Compound & Space group & System & Theory & Remark & Isotropic hyperfine interaction with the oxygen-17 nucleus [MHz] & Uniaxial hyperfine constant b of the oxygen-17 nucleus (A∥ = a + 2b) [MHz] & ¹⁷O quadrupole coupling constant [MHz] & ∫(ρ↑ − ρ↓) dV over the atom's Voronoi cell [electrons] \\
\hline
HfZrO4 & Pc & Sb on Hf's site, polar orthorhombic phase, Hf and Zr in alternate (001) planes, charge 0, spin 1/2, about C1 symmetry, nucleus: O with 1 Hf at 2.06 Å and 2 Zr at 2.06 to 2.18 Å, 2.59 Å from the atom with the most spin & DD-PBE0 on HSE06 geometries & this charge is never the stable one & -31.5 & -5.38 & -1.31 & 0.046 \\
alpha-Al2O3 & R-3c & Ca on Al's site next to N on O's site, charge +1, spin 1/2, about C1 symmetry, nucleus: O with 1 N at 1.42 Å and 2 Al at 1.87 to 2.07 Å, 1.42 Å from the atom with the most spin & PBEsol on HSE06 geometries & this charge is never the stable one & -4.15 & -15.7 & -12.9 & 0.082 \\